Calculated properties

We ran r²SCAN on monoclinic Hf5Zr3N2 [C2/m, No. 12] and found that its modulus of elasticity in shear is 77 GPa and its modulus of elasticity in tension is 195 GPa.
We ran r2SCAN+rVV10 on monoclinic La3Pt8Ga3 [C2/m, No. 12] and found that its modulus of elasticity in shear is 39 GPa and its modulus of elasticity in tension is 106 GPa.
We ran r²SCAN on cubic Co6AlGe [Fm-3m, No. 225] and found that its modulus of elasticity in shear is 66 GPa and its modulus of elasticity in tension is 175 GPa.
When Ga4GeSb2Te [I-4] is calculated with r²SCAN, the modulus of elasticity in shear is 34 GPa and the modulus of elasticity in tension is 84 GPa.
We ran r2SCAN+rVV10 on tetragonal BeCN2 [I-4m2, No. 119] and found that its modulus of elasticity in shear is 37 GPa and its modulus of elasticity in tension is 102 GPa.
We ran r²SCAN on hexagonal BaPd5 [P6/mmm, No. 191] and found that its modulus of elasticity in shear is 42 GPa and its modulus of elasticity in tension is 112 GPa.
We ran r²SCAN on cubic VW3 [Fm-3m, No. 225] and found that its modulus of elasticity in shear is 125 GPa and its modulus of elasticity in tension is 329 GPa.
When orthorhombic chromium(II) orthosilicate (Cr2SiO4) [Fddd, No. 70] is calculated with r²SCAN, the modulus of elasticity in shear is 69 GPa and the modulus of elasticity in tension is 173 GPa.
We ran r²SCAN on antifluorite dipotassium oxide and found that its modulus of elasticity in shear is 15 GPa and its modulus of elasticity in tension is 39 GPa.
We ran r²SCAN on triclinic Bi7Zn16AlV8O48 [P1, No. 1] and found that its modulus of elasticity in shear is 33 GPa and its modulus of elasticity in tension is 86 GPa.
When tetragonal V4Ni5 [I4/mmm, No. 139] is calculated with r²SCAN, the modulus of elasticity in shear is 73 GPa and the modulus of elasticity in tension is 195 GPa.
When orthorhombic CaHfRu6B4 [Pmmm, No. 47] is calculated with r²SCAN, the modulus of elasticity in shear is 104 GPa and the modulus of elasticity in tension is 272 GPa.
When SrSc2O2 [I4/mmm] is calculated with r2SCAN+rVV10, the modulus of elasticity in shear is 26 GPa and the modulus of elasticity in tension is 65 GPa.
When tetragonal MnFe2Co [I4/mmm, No. 139] is calculated with r²SCAN, the modulus of elasticity in shear is 86 GPa and the modulus of elasticity in tension is 217 GPa.
We ran r²SCAN on Hf4ZrN4 [I4/m] and found that its modulus of elasticity in shear is 128 GPa and its modulus of elasticity in tension is 326 GPa.
When monoclinic GaAl3N4 [Pm, No. 6] is calculated with r2SCAN+rVV10, the modulus of elasticity in shear is 127 GPa and the modulus of elasticity in tension is 316 GPa.